Calculated properties

[r²SCAN] Y2CF2 (space group P-3m1): bulk elastic modulus = 124 GPa
[r²SCAN+rVV10] IST (In3SbTe2) (space group P-3m1, trigonal): magnetization M = 0.00 μ_B/atom
[r²SCAN] Pt3Si (space group Pnma, orthorhombic), (110) surface plane: vacuum work function = 5.36 eV
[r²SCAN+U] MgV3O8 (space group P21/c), (100) surface: E_ads(H) on an anion = -0.42 eV